Calculated properties

Crystal & Space group & System & Theory & Result \\
\hline
wurtzite MgTe & P63mc & (10-10) surface, 15.8 Å film & HSE06@PBE & E_vac − E_VBM 6.34 eV \\
orthorhombic MoSeTe & #31 & two-dimensional structure, 4 layers & r2SCAN+D3(BJ) & cleavage energy 0.38 J/m² \\